[r²SCAN] a-InGaZnO4 (low density, 4.75 g/cc), O atom (bonded to 1 In and 2 Ga; 2.74 Å from the defect) at an O vacancy holding two H (charge 0; as two H on metals; the missing O was bonded to 1 Ga and 2 Zn; nearest metals Ga at 1.8 Å, Zn at 2.0 Å, Zn at 2.8 Å, In at 2.9 Å and Ga at 3.7 Å) (remark: such values missed their lab check; a learned potential made the glass): ¹⁷O NMR quadrupolar coupling parameter C_Q = 4.60 MHz, asymmetry parameter of the nuclear quadrupole interaction = 0.32